GaAl4BP6 (space group Cm) was studied in GFN1-xTB (tight binding), where its G_Hill equals 39.95 GPa, its VRH Young's modulus equals 102.5 GPa, its polycrystalline Poisson's ratio ν (Hill average) equals 0.283, its Vickers hardness (empirical model) equals 6.033 GPa, its polycrystalline longitudinal elastic wave velocity v_l equals 7.128 km/s and its polycrystalline transverse sound velocity equals 3.922 km/s. Sn2PtS4Se2 (space group P3m1) was studied in HSE06+D3(BJ), where its single-crystal elastic constant C13 equals 24.03 GPa, its single-crystal elastic constant C33 equals 37.63 GPa, its single-crystal elastic constant C44 equals 17.54 GPa and its polycrystalline Poisson's ratio ν (Hill average) equals 0.242. MgPb5SSe5 (space group P2/m) ((001) biaxial strain, ε = +4.5%) was studied in DFT-LDA, where its strain energy equals 25.14 meV atom⁻¹ and its average in-plane stress (tensile positive) equals 3.339 GPa. Within PET-MAD-S 1.6 (machine-learned potential), AgHg2BS4 (space group Pmn21) is found to have a V/N of 21 A^3/atom. Ti2TaNbC4 (space group Pmmm) was studied in BEEF-vdW, where its mean density of states in a window of roughly ±0.2 eV centred on E_F equals 0.319 states/eV per atom. TiTa2Nb3C3 (space group R3) was studied in r²SCAN+SOC, where its mean density of states in a window of roughly ±0.2 eV centred on E_F equals 0.528 states/eV per atom. Within HSE, SrCdSi (space group P63/mmc) is found to have a formation enthalpy of -0.4 eV/atom. Y2NiCuC (space group P4/mmm) was studied in GGA-PBEsol, where its formation enthalpy equals -0.3 eV/atom. Sr2Ca2Mg2Sb2AsP (space group Cm) was studied in HISS, where its computed VBM–CBM gap equals 1.6 eV. Within PBEsol+DMFT, NiCu2Sn4 (space group C2/m) is found to have a largest lasting magnetic moment of any d shell in the paramagnetic regime of 0.035 μ_B, a largest unscreened (instantaneous) d-shell local moment of 0.937 μ_B and a quasi-particle mass in units of the bare band mass of 1.051. ordered Ga0.25Al0.75As (space group Cm) was studied in HSE, where its computed VBM–CBM gap equals 1.9 eV. In experiments on Ga0.25Al0.75As (alloy, F-43m), the band gap is 2.0 eV (300 K, indirect, Schottky barrier photoresponse). TlGaSSe (space group R3m) was studied in r²SCAN0, where its computed VBM–CBM gap equals 1.6 eV. Within HSE, zircon-type scandium vanadate (space group I41/amd) (at 6 GPa) is found to have a softest optical mode frequency at q = 0 (negative if unstable) of 88.27 1/cm. Within GGA-PBEsol, BeZnS2 (space group P-4m2) ((001) biaxial strain, ε = -3%) is found to have a V/N of 16 A^3/atom. Within PET-OMAD-S (machine-learned potential), Hg4CdSeTe4 (space group R3m) is found to have a formation enthalpy of -0.2 eV/atom. ordered In0.5Al0.5P (space group P-4m2) (at 1.5 GPa) was studied in r²SCAN+D3(BJ), where its V/N equals 22 A^3/atom. TaRu2Ti (space group Fm-3m) was studied in revTPSS, where its mean density of states in a window of roughly ±0.2 eV centred on E_F equals 0.921 states/eV per atom and its average band velocity magnitude at E_F equals 3.342 10⁵ m/s. Ta2P2TeSe (space group C2) was studied in GGA-PBEsol (remark: doubtful: it relaxed to a cell whose proportions differ from the given one's by over 8%), where its mean density of states in a window of roughly ±0.4 eV centred on E_F equals 0.448 states/eV per atom, its highest phonon frequency at q = 0 for the cell used in the calculation equals 356.2 1/cm and its TaPSe–TaPTe mixing energy (Immm endmembers as reference) equals 28.38 meV atom⁻¹. WPd3 (space group I4/mmm) (at 10 GPa) was studied in r²SCAN (remark: without LO-TO splitting), where its highest phonon wavenumber at q = 0 (without LO–TO splitting) equals 244 1/cm. Within r²SCAN+D3(BJ)-ATM, MgCuVO4 (space group Cmcm) is found to have an ε(0) of 12. ordered Ge0.25Si0.75 (space group Pmma) (under uniaxial strain of -1% in the [100] direction) was studied in GFN1-xTB (tight binding), where its V/N equals 22 A^3/atom. Within r²SCAN, TaWMo2N4 (space group Pmm2) is found to have a room-temperature resistivity of 38 micro-ohm cm. Hf3ZrO8 (space group C2/m) was studied in DD-RSH-CAM+SOC, where its computed VBM–CBM gap equals 6.8 eV. ScPdP (space group P-62m) was studied in HSE, where its computed VBM–CBM gap equals 0.0 eV.